Calculated properties

formula	system	theory	remark	result
C on Si's site near the interface of nitrided SiO2 on the polar faces of 4H-SiC	0.7 Å into the 4H-SiC from interface 1, the Si face, (0001), of 4H-SiC against nitrided SiO2, at a site bonded to 3 C + 1 N	HSE06	one site in one model	total spin magnetic moment (q = -2) 0.00 Bohr magnetons; d_min of the C atom (bond to C, q = -2) 1.601 Å; IAO atomic charge of C for the defect in charge state -2 -0.26 e
O at an interstitial site near the interface between (001)-oriented silicon and its SiO2 overlayer in model 3	2.4 Å into the amorphous SiO2 from interface 1, bonded to 2 Si at charge 0, bonded to 2 Si at charge -2	HSE06	one site in one model; the defect moves or rebonds away from this site	total spin magnetic moment (q = 0) 0.00 Bohr magnetons; shortest bond length of the O atom, to Si, charge state 0 1.614 Å; IAO atomic charge of O for the defect in charge state 0 -0.93 e
V_Si near the HfSiO4/Si(001) interface	8.6 Å into the Si from interface 1, the upper (001) face of Si against HfSiO4, at a site bonded to 4 Si	HSE06	one site in one model	total spin magnetic moment (q = +1) 1 Bohr magnetons; minimum Si–Si distance across the vacancy (q = +1) 3.72 Å; highest Hirshfeld atomic spin density, on Si, q = +1 0.35 Bohr magnetons